First-principles data

Within HSE06 hybrid DFT, a Si vacancy near the interface of SiO2 on Si(001) under 1.5% biaxial tension (2.1 Å into the Si from interface 1, at a site bonded to 4 Si) (remark: one site in one model; the defect moves or rebonds away from this site; includes a wider rearrangement of the stack; this method missed its lab check) is found to have a thermodynamic transition level ε(+2/0) relative to the Si valence band maximum of 0.13 eV, a distance of the (+2/0) trap level below E_C of Si of 0.74 eV, a (+2/0) charge transition level above the a-SiO₂ VBM of 3.64 eV and an E_c − E(+2/0), amorphous SiO₂ of 3.83 eV.